| Formula | Functional | Remark | Thermochemical threshold energy at 0 K [eV] |
|---|---|---|---|
| gas-phase dissociative electron attachment e⁻ + TiPhCl3 → TiPhCl2⁻ + Cl | PBE0-D3(BJ)//ωB97X-D3(BJ) | not checked against measurements | 2.35 |